Simulation summary

Q: What does r2SCAN on HSE06 geometries give for the Ta-Sc pair (Ta_Zr–Sc_Zr) in monoclinic zirconia (charge -1, spin 1/2, about C1 symmetry, nucleus: Zr with 7 O at 2.06 to 2.26 Å, 3.47 Å from the atom with the most spin) (remark: hardly checked against measurements for such a metal; the isotropic part lacks core polarization; in a test radical the isotropic part was over 25% off the all-electron value)?
A: The ⁹¹Zr anisotropic hyperfine coupling constant b (A∥ = a + 2b) is -0.83 MHz.

Q: What does HSE give for the H-Sc pair (H_i–Sc_Hf) in HZO (Pc, No. 7) (polar orthorhombic phase, Hf and Zr in alternate (001) planes, charge -1, spin 1/2, about C1 symmetry, nucleus: Zr with 7 O at 2.04 to 2.29 Å, 3.55 Å from the atom with the most spin) (remark: hardly checked against measurements for such a metal; this charge is never the stable one; the orbital term is left out, and may be large; the isotropic part lacks core polarization)?
A: The ⁹¹Zr anisotropic hyperfine coupling constant b (A∥ = a + 2b) is -0.62 MHz.